First-principles data

Formula	Space group	Case	Method	Remark	Result
RuSi2	#225	-	AM05	-	lowest zone-center optical phonon frequency (negative if imaginary) 274.2 cm^-1
Al6PAs2Sb3	#156	-	DFT-LDA	without LO-TO splitting	ω_max(Γ) 426 cm^-1
RhAl5	#167	-	GGA-PBEsol	-	density 4.408 g/cc; mean nearest-neighbour distance 2.700 angstrom; unit-cell parameter a 4.700 angstrom; c-axis lattice parameter 28.09 angstrom; average distance from the Rh site to its 12 nearest neighbors 2.761 angstrom
C	#69	+1% [100] uniaxial strain	rev-vdW-DF2	-	lowest zone-center optical phonon frequency (negative if imaginary) 855.6 cm^-1